First-principles data

PBEsol, quasi-harmonic to first order run on Hf2ZrSnN [Cmcm, no. 63] finished: PBEsol mean coefficient of linear thermal expansion (CLTE) between 300 and 1000 K = 8.6 ×10⁻⁶ K⁻¹, orientationally averaged linear TEC α at T = 300 K (GGA-PBEsol) = 8.0 ×10⁻⁶ K⁻¹, mode-averaged Grüneisen parameter at 300 K calculated with the PBEsol functional = 1.65